Computed values

Q: What does MACE-MPA-0 (machine-learned potential) give for V₂Mn₃Al (space group P4/mmm)?
A: The Voigt–Reuss–Hill shear modulus is 104.4 GPa, the polycrystalline Young's modulus (Hill) is 267.5 GPa, the single-crystal elastic constant C11 is 373.0 GPa, the single-crystal elastic constant C12 is 129.8 GPa, the single-crystal elastic constant C13 is 113.5 GPa and the single-crystal elastic constant C33 is 376.4 GPa.

Task: estimate the LDA result for a thin (010)-oriented layer of WPt₃Ni (slab thickness of about 14 Å, surface indexed in the ordered cell).
Answer: DOS within ~0.2 eV of E_F 0.903 states/eV per atom

Q: What does r2SCAN give for a N_{O} center (5-fold site) in lanthanum ferrite (space group Pnma) (1-in-24 replacement)?
A: The DOS within ~0.4 eV of E_F is 0.322 states/eV per atom, the DOS spin polarization near E_F is -36.73 %, the total spin magnetic moment of the cell is 31.56 μ_B and the maximum atom-resolved spin moment is 3.590 μ_B.

Task: estimate the r2SCAN result for the Na₂CuF₄ (010) surface (space group P2₁/c) (4.6 Å slab).
Answer: net magnetic moment μ 0.1 μ_B/atom